Simulation summary

pristine Ru(0001), reaction Ru(EtCp)2 → C14H17Ru* + H* (by C-H scission; Ru(EtCp)2 = bis(ethylcyclopentadienyl)ruthenium) at a full inhibitor layer of C6H6 (bound by C6H6 → C6H6*; 2.5 per nm²), less one molecule per cell,, 1.57 nm² cell, gas at 10 Pa by transition-state theory on rev-vdW-DF2//r2SCAN+rVV10 (remark: not checked against measurements; assumes that the H is carried off; the inhibitors move aside, over an unknown barrier; with estimated vibrations) → log10 of the net rate per site in s⁻¹ at 150 °C, for this reaction in the absence of competing ones -1.4, log10 of the net rate per site in s⁻¹ at 250 °C, for this reaction in the absence of competing ones -1.5, log10 of the net rate per site in s⁻¹ at 350 °C, for this reaction in the absence of competing ones -1.5
amorphous SiO2 with 4.1 OH/nm², reaction O-H* + Hf(MeCp)2Me(OMe) → O-Hf(MeCp)2(OMe)* + CH4 (Hf(MeCp)2Me(OMe) = methoxo(methyl)bis(methylcyclopentadienyl)hafnium) at a full inhibitor layer of acetic acid (bound by AcOH + OH* → C2H3O2* + H2O; 3.4 per nm²), 1.45 nm² cell, gas at 10 Pa by transition-state theory on ωB97M-V//r2SCAN+rVV10 (remark: not checked against measurements; a spectator ligand has slipped on or left its metal; one patch of a glass that a learned potential made; the slab has a lower form; with estimated vibrations) → log10 of the net rate per site in s⁻¹ at 150 °C, for this reaction in the absence of competing ones -13.7, log10 of the net rate per site in s⁻¹ at 250 °C, for this reaction in the absence of competing ones -11.7, log10 of the net rate per site in s⁻¹ at 350 °C, for this reaction in the absence of competing ones -10.4
amorphous Si3N4 film surface with NH2 and NH site densities of 4.3 and 4.3 nm⁻², respectively, reaction N-H* + SiH2(NEt2)2 → N-SiH(NEt2)2* + H2 (SiH2(NEt2)2 = bis(diethylamino)silane), 2.33 nm² cell, gas at 10 Pa by transition-state theory on optB88-vdW//r2SCAN+rVV10 (remark: r2SCAN+rVV10 missed its lab check on sticking probabilities; its edge-sharing tetrahedra may be unusually reactive; one patch of a glass that a learned potential made; the slab has a lower form; with estimated vibrations) → log10 of the net rate per site in s⁻¹ at 150 °C, for this reaction in the absence of competing ones -8.0, log10 of the net rate per site in s⁻¹ at 250 °C, for this reaction in the absence of competing ones -7.0, log10 of the net rate per site in s⁻¹ at 350 °C, for this reaction in the absence of competing ones -6.3, log10 of the net rate per site in s⁻¹ at 450 °C, for this reaction in the absence of competing ones -5.8
bare Cu(111), reaction [C6H6N]* + Ru(EtCp)2 → EtCp* + [C6H6N]Ru(EtCp) (Ru(EtCp)2 = bis(ethylcyclopentadienyl)ruthenium) at a full inhibitor layer of aniline (bound by aniline → C6H6N* + ½ H2; 5.4 per nm²), less one molecule per cell,, 1.48 nm² cell, gas at 10 Pa by transition-state theory on rev-vdW-DF2//r2SCAN+rVV10 (remark: not checked against measurements; a higher saddle may lie on the way; a surface atom is drawn up, over an unknown barrier; no saddle was found; the products lie above the transition state; with estimated vibrations) → log10 of the net rate per site in s⁻¹ at 150 °C, for this reaction in the absence of competing ones -44.0, log10 of the net rate per site in s⁻¹ at 250 °C, for this reaction in the absence of competing ones -35.0, log10 of the net rate per site in s⁻¹ at 350 °C, for this reaction in the absence of competing ones -28.9
amorphous HfO2 with 6.7 OH/nm², reaction O-H* + HfCl4 → O-HfCl3* + HCl at a full inhibitor layer of bis(dimethylamino)dimethylsilane (bound by SiMe2(NMe2)2 + H* → SiC4H12N* + C2H7N; 1.7 per nm²), 1.19 nm² cell, gas at 10 Pa by transition-state theory on ωB97M-V//r2SCAN+rVV10 (remark: not checked against measurements; one patch of a glass that a learned potential made; other bonds change too; with estimated vibrations) → log10 of the net rate per site in s⁻¹ at 150 °C, for this reaction in the absence of competing ones -6.0, log10 of the net rate per site in s⁻¹ at 250 °C, for this reaction in the absence of competing ones -2.4, log10 of the net rate per site in s⁻¹ at 350 °C, for this reaction in the absence of competing ones 0.1
w-CoO(0001) with a bridging OH density of 5.7 × 10¹⁴ cm⁻² (Co native oxide model), reaction HfCl4 → HfCl3* + Cl* at a full inhibitor layer of acetic acid (bound by AcOH + OH* → C2H3O2* + H2O; 5.7 per nm²), 1.40 nm² cell, gas at 10 Pa by transition-state theory on rev-vdW-DF2//r2SCAN+rVV10 (remark: not checked against measurements; an unconfirmed saddle; in the adsorbed product the ligand only bridges to the surface; the product can fall back, so it assumes a further step that takes 1 s; this method nearly closes the oxide's gap; with estimated vibrations) → log10 of the net rate per site in s⁻¹ at 150 °C, for this reaction in the absence of competing ones -23.3, log10 of the net rate per site in s⁻¹ at 250 °C, for this reaction in the absence of competing ones -21.3, log10 of the net rate per site in s⁻¹ at 350 °C, for this reaction in the absence of competing ones -19.9
pristine W(110), reaction SiH(NMe2)3 → Si(NMe2)3* + H* (SiH(NMe2)3 = tris(dimethylamino)silane), 1.13 nm² cell, gas at 10 Pa by transition-state theory on optB88-vdW//r2SCAN+rVV10 (remark: r2SCAN+rVV10 missed its lab check on sticking probabilities; an upper limit; no saddle was found) → log10 of the net rate per site in s⁻¹ at 150 °C, for this reaction in the absence of competing ones 4.3, log10 of the net rate per site in s⁻¹ at 250 °C, for this reaction in the absence of competing ones 4.3, log10 of the net rate per site in s⁻¹ at 350 °C, for this reaction in the absence of competing ones 4.2, log10 of the net rate per site in s⁻¹ at 450 °C, for this reaction in the absence of competing ones 4.2
amorphous TiO2 with 4.1 OH/nm², reaction [C4H9S]* + Ru(EtCp)2 → EtCp* + [C4H9S]Ru(EtCp) (Ru(EtCp)2 = bis(ethylcyclopentadienyl)ruthenium) at a full inhibitor layer of butanethiol (bound by BuSH + OH* → C4H9S* + H2O; 2.7 per nm²), less one molecule per cell,, 1.46 nm² cell, gas at 10 Pa by transition-state theory on r2SCAN+rVV10 (remark: not checked against measurements; a higher saddle may lie on the way; from a constrained structure, not a true saddle; one patch of a glass that a learned potential made; the constraint may raise the top; the products lie above the transition state; with estimated vibrations) → log10 of the net rate per site in s⁻¹ at 150 °C, for this reaction in the absence of competing ones -17.2, log10 of the net rate per site in s⁻¹ at 250 °C, for this reaction in the absence of competing ones -14.2, log10 of the net rate per site in s⁻¹ at 350 °C, for this reaction in the absence of competing ones -12.2
amorphous Al2O3 with 7.2 OH/nm², reaction CH3O3S* + H2 → MeSO3H + H* at a full inhibitor layer of methanesulfonic acid (bound by MeSO3H + OH* → CH3SO3* + H2O; 3.6 per nm²), 1.11 nm² cell, gas at 10 Pa by transition-state theory on ωB97M-V//r2SCAN+rVV10 (remark: r2SCAN+rVV10 missed its lab check on layers' densities and losses; a lower path may exist; one patch of a glass that a learned potential made; the loss may only thin the layer; the reference surface relaxed to a lower form; the slab has a lower form) → log10 of the net rate per site in s⁻¹ at 150 °C, for this reaction in the absence of competing ones -25.5, log10 of the net rate per site in s⁻¹ at 250 °C, for this reaction in the absence of competing ones -19.2, log10 of the net rate per site in s⁻¹ at 350 °C, for this reaction in the absence of competing ones -15.2, log10 of the net rate per site in s⁻¹ at 450 °C, for this reaction in the absence of competing ones -12.5
pristine Mo(110), reaction MoF6 → MoF4* + F* + F*, 1.12 nm² cell, gas at 10 Pa by transition-state theory on rev-vdW-DF2//r2SCAN+rVV10 (remark: this method missed its lab check on sticking probabilities; an upper limit; no saddle was found) → log10 of the net rate per site in s⁻¹ at 150 °C, for this reaction in the absence of competing ones 4.2, log10 of the net rate per site in s⁻¹ at 250 °C, for this reaction in the absence of competing ones 4.2, log10 of the net rate per site in s⁻¹ at 350 °C, for this reaction in the absence of competing ones 4.2, log10 of the net rate per site in s⁻¹ at 450 °C, for this reaction in the absence of competing ones 4.1
clean TiN(100) surface, reaction Ru(EtCp)2 → C14H17Ru* + H* (by C-H scission, on the surface's metal atoms; Ru(EtCp)2 = bis(ethylcyclopentadienyl)ruthenium) at a full inhibitor layer of aniline (bound by aniline → C6H6N* + ½ H2; 4.5 per nm²), 1.78 nm² cell, gas at 10 Pa by transition-state theory on optB88-vdW//r2SCAN+rVV10 (remark: not checked against measurements; from a constrained structure, not a true saddle; the final products' energy is unknown; with estimated vibrations) → log10 of the net rate per site in s⁻¹ at 150 °C, for this reaction in the absence of competing ones -26.9, log10 of the net rate per site in s⁻¹ at 250 °C, for this reaction in the absence of competing ones -21.9, log10 of the net rate per site in s⁻¹ at 350 °C, for this reaction in the absence of competing ones -18.5